Computed values

| Formula | Space group | System | measured | Functional | Remark | Result |
|---|---|---|---|---|---|---|
| Li<sub>2</sub>Mo<sub>3</sub>Se<sub>4</sub> | P1 | - | - | HSE06 | - | computed minimum direct band gap 2.10 eV |
| Co(IO<sub>3</sub>)<sub>3</sub> | P6<sub>3</sub> | - | - | HSE06 | - | computed minimum direct band gap 3.96 eV; computed E<sub>g</sub> (with SOC) 3.88 eV |
| NaYCl4 | P-1 | - | - | HSE06 | - | computed minimum direct band gap 5.88 eV |
| CsNaZrF<sub>6</sub> | Cmc2<sub>1</sub> | - | - | HSE06 | - | computed minimum direct band gap 9.23 eV |
| SiB<sub>2</sub>P<sub>2</sub> | P1 | without spin polarization | - | r2SCAN | - | computed minimum direct band gap 1.83 eV |
| Sr<sub>3</sub>P<sub>2</sub> | P-3m1 | - | Sr3P2 (phase not stated): density 2.68 g/cm³ | r2SCANh | - | computed minimum direct band gap 2.41 eV; calculated density 3.42 g cm⁻³ |
| ZnSn<sub>2</sub>Cl<sub>6</sub> | C2 | - | - | HSE06 | - | computed minimum direct band gap 4.47 eV |
| Li11Sr2N5 | Cmmm | - | - | HSE06 | - | computed minimum direct band gap 2.09 eV |
| MnCrGeO6 | Pna21 | - | - | r2SCAN+U | - | computed minimum direct band gap 0.34 eV |
| NaSnTeI | P4/nmm | - | - | HSE06 | - | computed minimum direct band gap 0.69 eV |
| RbYS2 | R-3m | - | - | PBE | - | computed minimum direct band gap 2.99 eV |
| Ba<sub>2</sub>HoTaO<sub>6</sub> | I4/m | - | - | r2SCAN | 4f levels left out | computed minimum direct band gap 4.07 eV |
| hexagonal-diamond Ge | P63/mmc | - | - | HSE06 | - | computed minimum direct band gap 0.42 eV |
| LiNiFeO3 | Imm2 | - | - | r2SCAN+U | - | computed minimum direct band gap 2.06 eV |
| MgI<sub>2</sub> | R-3m | - | - | HSE06 | - | computed minimum direct band gap 4.75 eV |
| Cs<sub>3</sub>AgI<sub>4</sub> | P-42<sub>1</sub>c | - | - | HSE06 | - | computed minimum direct band gap 4.22 eV |